First-principles data

According to HSE, W_Hf–Al_Hf in HfZrO4 (space group Pc) (polar orthorhombic phase, alternating Hf/Zr (001) layers, charge state 0, S = 1/2, approximately C1 symmetry) has a net spin on all the Al atoms of 0.00 electrons, a net spin on all the Hf atoms of 0.01 electrons, a net spin on all the O atoms of 0.21 electrons, a net spin on all the W atoms of 0.76 electrons and a net spin on all the Zr atoms of 0.03 electrons.
According to r2SCAN on r2SCAN+rVV10 geometries, a surface O atom (bonded to 2 H and Hf; donating an H bond to O; 0.3 Å above the adsorbate-free surface's top heavy atom; one of 2 alike) beside intact adsorbed hexafluoroacetylacetone (enol) on hydroxylated monoclinic HfO2(-111), with 2.3 terminal OH, 2.3 bridging OH and 2.3 H2O per nm² (coverage 0.76 per nm²) (remark: at best metastable, as a reacted form is lower; a bond of the surface opens) has a Bader charge of O (ground state) of -1.32 e and a Bader charge of O (with the core hole, counting its charge) of -0.88 e.
According to optB86b-vdW on r2SCAN geometries, vacancy-mediated In diffusion in cubic RhAl (space group Pm-3m) (substitutional on the Al site, paired with V_Al) (remark: not checked against measurements) has a solute-vacancy binding energy (positive if they attract) of 0.17 eV.
According to rev-vdW-DF2, C49-TiSi2(021), Si-terminated, with one Si at 5.1 Å depth replaced by Ta (setting with a < c < b) (remark: this method missed its lab check on pure metals; the real surface would probably be partly covered by its own adatoms) has a substitution energy (Ta taken from solid Ta, Si returned to solid Si) of 2.25 eV.